Computed values

Within r²SCAN, a two-dimensional crystal of SiH in P-3m1 (thickness of 3 layers) is found to have an ionization energy of 5.3 eV.